Calculated properties

When BaHoFe2O5 (P4/mmm) is calculated with DFT (r2SCAN) (remark: 4f moments left out), the magnetic moment per atom is 0.00 μ_B/atom.
When CaMgP2Se6 (R3) is calculated with r2SCAN+rVV10, the magnetic moment per atom is 0.00 μ_B/atom.
We ran DFT (r2SCAN) on InTaO3 (Fd-3m) and found that its magnetic moment per atom is 0.00 μ_B/atom.
We ran r2SCAN+rVV10 on La5ThIn2 (P4/mmm) and found that its magnetic moment per atom is 0.00 μ_B/atom.
We ran DFT (r2SCAN) on Pb2(BO3)Br (P321) and found that its magnetic moment per atom is 0.00 μ_B/atom.
We ran DFT (r2SCAN) on RbZr2Pd2As3 (P-3m1) and found that its magnetic moment per atom is 0.00 μ_B/atom.
When NiAgSn2 (P-3m1) is calculated with DFT (r2SCAN), the magnetic moment per atom is 0.00 μ_B/atom.
When ZrCl (R-3m) is calculated with r2SCAN+rVV10, the magnetic moment per atom is 0.00 μ_B/atom.
When diberyllium boride (P4/nmm) is calculated with DFT (r2SCAN), the magnetic moment per atom is 0.00 μ_B/atom.
We ran DFT-PBEsol on Ta2BeGe2 (P4/mbm) and found that its magnetic moment per atom is 0.00 μ_B/atom.
When TbRe2SiC (Cmcm) is calculated with DFT (r2SCAN) (remark: 4f moments left out), the magnetic moment per atom is 0.00 μ_B/atom.
We ran r2SCAN+rVV10 on Ba2ZnBr2Cl4 (I4/mmm) and found that its magnetic moment per atom is 0.00 μ_B/atom.
We ran DFT (r2SCAN) on TbMgNi4H4 (Pmn21) (remark: 4f moments left out) and found that its magnetic moment per atom is 0.00 μ_B/atom.
When potassium yttrium carbonate (C2/c) is calculated with DFT (r2SCAN), the magnetic moment per atom is 0.00 μ_B/atom.
We ran DFT (r2SCAN) on CaMg2Pd4 (I4/mmm) and found that its magnetic moment per atom is 0.00 μ_B/atom.
When K2AgSb (Cmcm) is calculated with hybrid DFT (HSE06), the magnetic moment per atom is 0.00 μ_B/atom.
We ran r2SCAN+rVV10 on B1 sodium bromide and found that its magnetic moment per atom is 0.00 μ_B/atom.
We ran DFT (r2SCAN) on RbPt4Ge3 (P4/mmm) and found that its magnetic moment per atom is 0.00 μ_B/atom.
When BHS2 (Cc) is calculated with DFT (r2SCAN), the magnetic moment per atom is 0.00 μ_B/atom.
We ran r2SCAN+rVV10 on RbNaSO4 (Cm) and found that its magnetic moment per atom is 0.00 μ_B/atom.
We ran r2SCAN+rVV10 on Na2LiPO4 (I-4) and found that its magnetic moment per atom is 0.00 μ_B/atom.
We ran hybrid DFT (HSE06) on RbHgGeF6 (P-1) and found that its magnetic moment per atom is 0.00 μ_B/atom.
We ran r2SCAN+rVV10 on Na3AgSn (R3m) and found that its magnetic moment per atom is 0.00 μ_B/atom.
When YGe2OBr3 (P-3m1) is calculated with DFT (r2SCAN), the magnetic moment per atom is 0.00 μ_B/atom.
We ran DFT (r2SCAN) on Ba(BH4)Br (R3m) and found that its magnetic moment per atom is 0.00 μ_B/atom.
We ran rev-vdW-DF2 on lead tellurite (P21/m) and found that its magnetic moment per atom is 0.00 μ_B/atom.
We ran DFT (r2SCAN) on LiZr2S4 (P2/m) and found that its magnetic moment per atom is 0.00 μ_B/atom.
We ran DFT (r2SCAN) on Ta4NiH5 (I-4m2) and found that its magnetic moment per atom is 0.00 μ_B/atom.
We ran DFT (r2SCAN) on ReTc2C (P-6m2) and found that its magnetic moment per atom is 0.00 μ_B/atom.
When SbNS2Cl6 (Immm) is calculated with r2SCAN+rVV10, the magnetic moment per atom is 0.00 μ_B/atom.
We ran r2SCAN+rVV10 on RbLiTlAsO4 (Cmc21) and found that its magnetic moment per atom is 0.00 μ_B/atom.
When CsCl-type LaMg is calculated with r2SCAN+rVV10, the magnetic moment per atom is 0.00 μ_B/atom.